DFT results

Calculations on RhPd4Al5 [P4/mmm, #123] with DFT-r2SCAN yield a permittivity at 633 nm (ε1) of -7.0 and a permittivity at 633 nm (ε2) of 4.0.
With DFT-r2SCAN, we obtain for Ba2Zn5Al3 [P-4m2, #115] a permittivity at 633 nm (ε1) of -3.4 and a permittivity at 633 nm (ε2) of 21.
Calculations on HgIn2Te2 [P21/m, #11] with r2SCAN+rVV10 yield a permittivity at 633 nm (ε1) of 8.8 and a permittivity at 633 nm (ε2) of 15.
Calculations on Sr2Pd6ZnSi [C2/m, #12] with DFT-r2SCAN yield a permittivity at 633 nm (ε1) of 1.3 and a permittivity at 633 nm (ε2) of 19.
Calculations on ThBe13 [Fm-3c, #226] with DFT-r2SCAN yield a permittivity at 633 nm (ε1) of 4.8 and a permittivity at 633 nm (ε2) of 17.
With DFT-r2SCAN, we obtain for Au6In5 [Cmmm, #65] a permittivity at 633 nm (ε1) of -25 and a permittivity at 633 nm (ε2) of 16.
With DFT-r2SCAN, we obtain for Sc3InSn2 [C2/c, #15] a permittivity at 633 nm (ε1) of 2.8 and a permittivity at 633 nm (ε2) of 23.
With DFT-r2SCAN, we obtain for Mn2Ru [Cmcm, #63] a permittivity at 633 nm (ε1) of 3.3 and a permittivity at 633 nm (ε2) of 30.
Calculations on Sr4Rh2CuZn [P-6m2, #187] with r2SCAN+rVV10 yield a permittivity at 633 nm (ε1) of -0.76 and a permittivity at 633 nm (ε2) of 12.
With DFT-r2SCAN, we obtain for Ca2Au5Ga4 [Fmmm, #69] a permittivity at 633 nm (ε1) of -12 and a permittivity at 633 nm (ε2) of 12.
With r2SCAN+rVV10, we obtain for Ba2GaAsN [P21/m, #11] a permittivity at 633 nm (ε1) of 7.2 and a permittivity at 633 nm (ε2) of 4.4.
With DFT-r2SCAN, we obtain for RuAl5 [I4/mcm, #140] a permittivity at 633 nm (ε1) of 8.0 and a permittivity at 633 nm (ε2) of 21.
With r2SCAN+rVV10, we obtain for La2PdPtSb2 [P3m1, #156] a permittivity at 633 nm (ε1) of 1.4 and a permittivity at 633 nm (ε2) of 20.
With DFT-r2SCAN, we obtain for Y3Ni2PdAl3 [P-62m] a permittivity at 633 nm (ε1) of 1.4 and a permittivity at 633 nm (ε2) of 18.
With DFT-r2SCAN, we obtain for Ca2NiCu3Ga4 [P-4m2] a permittivity at 633 nm (ε1) of -13 and a permittivity at 633 nm (ε2) of 15.
With DFT-r2SCAN, we obtain for SrNiZn2Ga [Imm2, #44] a permittivity at 633 nm (ε1) of -6.7 and a permittivity at 633 nm (ε2) of 16.
With DFT-r2SCAN, we obtain for Sc4IrZn3 [P4/mmm, #123] a permittivity at 633 nm (ε1) of 0.99 and a permittivity at 633 nm (ε2) of 16.
With DFT-r2SCAN, we obtain for RhCu2Au [P4/mmm] a permittivity at 633 nm (ε1) of -10 and a permittivity at 633 nm (ε2) of 20.
Calculations on ThIrAl [P-62m] with DFT-r2SCAN yield a permittivity at 633 nm (ε1) of 3.0 and a permittivity at 633 nm (ε2) of 20.
Calculations on LaAuSb [P3m1, #156] with r2SCAN+rVV10 yield a permittivity at 633 nm (ε1) of 5.3 and a permittivity at 633 nm (ε2) of 18.
With DFT-r2SCAN, we obtain for ordered LaPd2Sb0.5As1.5 [P-4m2, #115] a permittivity at 633 nm (ε1) of 3.0 and a permittivity at 633 nm (ε2) of 13.
With DFT-r2SCAN, we obtain for full-Heusler Co2CrIn a permittivity at 633 nm (ε1) of 6.3 and a permittivity at 633 nm (ε2) of 20.
With DFT-r2SCAN, we obtain for CaIrAl4 [Pmma, #51] a permittivity at 633 nm (ε1) of 15 and a permittivity at 633 nm (ε2) of 28.
With DFT-r2SCAN, we obtain for La10Ge3P3 [P-62m] a permittivity at 633 nm (ε1) of 2.2 and a permittivity at 633 nm (ε2) of 15.